Computed values

Task: estimate the r2SCAN+rVV10 result for Zn and Si co-doped wurtzite AlN (8.33% and 8.33% of cation sites, respectively) (stress-free, one quasi-random Al40Zn4Si4N48 cell, single domain) (remark: not checked against measurements).
Answer: piezoelectric modulus e33 1.40 C/m², piezoelectric modulus e31 -0.57 C/m², piezoelectric modulus e15 -0.31 C/m² and substrate-clamped piezoelectric coefficient (e31,f) -0.97 C/m²

Task: estimate the DFT (LDA) result for wurtzite-type GaN with gadolinium substituted on 8.33% of the cation sites ((0001) film at +1% biaxial strain, one quasi-random Ga44Gd4N48 cell, single domain) (remark: not checked against measurements).
Answer: piezoelectric modulus e33 1.26 C/m², piezoelectric modulus e31 -0.44 C/m², piezoelectric modulus e15 -0.27 C/m² and substrate-clamped piezoelectric coefficient (e31,f) -0.86 C/m²

Q: What does DFT (r2SCAN) give for Ca and Ti co-doped wurtzite GaN (8.33% and 8.33% of cation sites, respectively) ((0001) film at -2% biaxial strain, one quasi-random Ga40Ca4Ti4N48 cell, single domain) (remark: not checked against measurements)?
A: The piezoelectric modulus e33 is 0.81 C/m², the piezoelectric modulus e31 is -0.46 C/m², the piezoelectric modulus e15 is -0.40 C/m² and the substrate-clamped piezoelectric coefficient (e31,f) is -0.73 C/m².

Task: estimate the DFT (LDA) result for wurtzite-type AlN with yttrium substituted on 41.7% of the cation sites (stress-free, one quasi-random Al28Y20N48 cell, single domain) (remark: not checked against measurements).
Answer: piezoelectric modulus e33 2.50 C/m², piezoelectric modulus e31 -0.83 C/m², piezoelectric modulus e15 -0.42 C/m² and substrate-clamped piezoelectric coefficient (e31,f) -2.53 C/m²

Task: estimate the DFT (LDA) result for Nb- and N-doped o-ZrO2 (Pca2₁), Nb on 6.25% of cation sites and N on 3.12% of anion sites (stress-free, one quasi-random Zr30Nb2O62N2 cell, single domain, axis 1 the long one and 3 along the polarization as counted from fluorite) (remark: not checked against measurements).
Answer: piezoelectric modulus e33 -1.73 C/m², piezoelectric modulus e31 -1.44 C/m², piezoelectric modulus e32 -1.86 C/m², piezoelectric modulus e15 -0.26 C/m² and piezoelectric modulus e24 0.85 C/m²

Q: What does DFT-PBEsol give for wurtzite AlN with Lu on 33.3% of the cation sites ((0001) film at -2% biaxial strain, one quasi-random Al32Lu16N48 cell, single domain) (remark: not checked against measurements)?
A: The piezoelectric modulus e33 is 1.64 C/m², the piezoelectric modulus e31 is -0.74 C/m², the piezoelectric modulus e15 is -0.47 C/m² and the substrate-clamped piezoelectric coefficient (e31,f) is -1.59 C/m².

Q: What does DFT-PBEsol give for Zr-doped Pca21 HfO2, 25% of cation sites, with (010)-layered dopants occupying adjacent cation planes in sequence (stress-free, Hf24Zr8O64 cell, single domain, axis 1 the long one and 3 along the polarization as counted from fluorite) (remark: not checked against measurements)?
A: The piezoelectric modulus e33 is -1.39 C/m², the piezoelectric modulus e31 is -1.54 C/m², the piezoelectric modulus e32 is -1.49 C/m², the piezoelectric modulus e15 is -0.23 C/m² and the piezoelectric modulus e24 is 0.70 C/m².

Task: estimate the r2SCAN+rVV10 result for Na and Y co-doped wurtzite ZnO (4.17% and 4.17% of cation sites, respectively) (stress-free, one quasi-random Zn44Na2Y2O48 cell, single domain) (remark: not checked against measurements).
Answer: piezoelectric modulus e33 1.56 C/m², piezoelectric modulus e31 -0.68 C/m², piezoelectric modulus e15 -0.51 C/m² and substrate-clamped piezoelectric coefficient (e31,f) -1.63 C/m²